Simulation summary

1. bare W(110), surface W atom (bonded to 10 W, and to O of the adsorbate; 0.1 Å above the adsorbate-free surface's top heavy atom) beside intact adsorbed MeOH, coverage 0.88 per nm²: PBEsol ΔSCF on r2SCAN+rVV10 geometries (remark: its lab check passed, but had no case like this) W 4f7/2 binding energy (referenced to the Fermi level, calibrated to one measured line) 31.42 eV, ΔEB(W 4f7/2) relative to the substrate line 0.03 eV